Formula; Space group; System; Functional; Theoretical electronic band gap [eV]; lab value
Nb2Ta4Mo3; No. 164; -; HSE06; 0.0; -
ZrSe; Cmcm; -; LDA; 0.0; -
Pb3Ge2Se2Te3; No. 44; -; TPSSh; 0.8; -
Sc2RuCo; Fm-3m; -; HSE03+SOC; 0.0; -
ZnHgSnGeP4; I-4; -; CAM-B3LYP+SOC; 3.7; -
hexagonal La2O3; P-3m1; +1.2% shear strain between [0001] and [11-20]; GW (G0W0@r²SCAN); 5.7; unstrained La2O3 (P-3m1): band gap 6.0 eV (approximate)
In2Sb2S3Se3; R3m; -2% biaxial strain in the (0001) plane; HSE06+D3(BJ); 1.2; -
AuGaSe2; I-42d; -; PBEsol; 0.0; -